Calculated properties

| Formula | System | Theory | Remark | Result |
|---|---|---|---|---|
| rutile TiO2 with 2 Al for Ti and 1 O vacancy in 8 formula units | lowest arrangement found, (110) film at 0% biaxial strain, space group Cm, the ideal rutile cell's axes a ≤ b, single domain at 0 K and fixed strain | DFT (PBEsol) | the same calculation in r2SCAN+rVV10 missed its lab check; undoped rutile TiO2 comes out much too soft | average static dielectric constant 45.4; out-of-plane static dielectric constant 28.8; εa(0) 29.2; static dielectric constant along b 29.2; total (ionic + electronic) dielectric constant in the c direction 77.8 |
| Ge-alloyed polar Pca2₁ ZrO2 with Ge on 6.25% of cation sites | (111) layer biaxially strained by 0%, one Zr30Ge2O64 quasirandom cell, no configurational averaging | DFT (LDA) | not checked against measurements | mean static k value at fixed strain 25.5; clamped out-of-plane dielectric constant of the film (static) 26.5; ε∞ (mean) 5.44; static dielectric constant for E ∥ a (long axis), clamped cell 20.5; static dielectric constant along b at fixed strain 27.5; εcc(0) at fixed strain, c being the polar axis 28.6 |
| Hf0.5Zr0.5O2:Sc (Pca2₁, 6.25% cation-site substitution, 1.56% of O sites vacant for charge balance) | (001) layer biaxially strained by -2%, one Hf15Zr15Sc2O63 quasirandom cell, no configurational averaging | r2SCAN+rVV10 | not checked against measurements | mean static k value at fixed strain 21.4; clamped out-of-plane dielectric constant of the film (static) 23.8; ε∞ (mean) 4.86; static dielectric constant for E ∥ a (long axis), clamped cell 18.5; static dielectric constant along b at fixed strain 21.8; εcc(0) at fixed strain, c being the polar axis 23.8 |
| Pca21-phase Hf0.5Zr0.5O2 with lanthanum on 6.25% of its cation sites, 1.56% of its O sites vacant to compensate and a further 3.12% vacant without compensation | σ = 0, single SQS configuration, Hf15Zr15La2O61 | DFT (PBEsol) | not checked against measurements; the gap is narrow, which makes responses unsure | mean static k value at fixed strain 26.2; ε∞ (mean) 6.51; static dielectric constant for E ∥ a (long axis), clamped cell 23.1; static dielectric constant along b at fixed strain 28.6; εcc(0) at fixed strain, c being the polar axis 26.9 |